Calculations on a Zn atom (bonded to 5 O; 3.63 Å from the defect) at an O vacancy holding one H (charge -1; as H on metal; the missing O was bonded to 1 In and 3 Zn; nearest metals Zn at 2.0 Å, Zn at 2.2 Å, In at 2.2 Å, Zn at 2.4 Å and Zn at 3.2 Å) in amorphous In-Ga-Zn oxide (In:Ga:Zn = 2:1:3) with r²SCAN (remark: such values missed their lab check; a learned potential made the glass; it may ionize in a larger cell; metals trap two of the electrons, and in HSE06 such forms are almost never as stable as charge +1) yield a ⁶⁷Zn quadrupolar coupling constant C_Q of -33.1 MHz and an EFG asymmetry parameter η of 0.54.

With HSE06 on r2SCAN geometries, we obtain for a Zn atom (bonded to 5 O at 1.96 to 2.26 Å) in a-InGaZnO (In:Ga:Zn = 1:4:1) (defect-free, quenched sample 8) (remark: such values missed their lab check; a learned potential made the glass) a ⁶⁷Zn quadrupolar coupling constant C_Q of -29.6 MHz.

With HSE06 on r2SCAN geometries, we obtain for a Zn atom (bonded to 3 O; to 4 O without the defect; 2.61 Å from the defect) at an O vacancy with one H 2.6 Å away (charge +1; as H on metal; the missing O was bonded to 1 In and 3 Zn; the metals nearest to the vacant site are Zn at 2.4 Å, Zn at 2.6 Å, Zn at 2.7 Å, In at 2.9 Å and Zn at 3.1 Å) in amorphous In-Zn oxide (In:Zn = 1:5) (remark: such values missed their lab check; a learned potential made the glass; includes a lasting rearrangement of the glass) a ⁶⁷Zn quadrupolar coupling constant C_Q of 56.6 MHz.

With r²SCAN, we obtain for a Zn atom (bonded to 4 O; 2.87 Å from the defect) at interstitial H (charge -1; as H on metal; nearest metals Ga at 1.5 Å, Zn at 2.1 Å, Ga at 2.7 Å, Zn at 2.9 Å and Ga at 3.1 Å) in amorphous oxide of Ga and Zn in the atomic ratio 1:1 (remark: such values missed their lab check; a learned potential made the glass; usually not the lowest form at this charge; includes a lasting rearrangement of the glass) a ⁶⁷Zn quadrupolar coupling constant C_Q of 20.4 MHz and an EFG asymmetry parameter η of 0.66.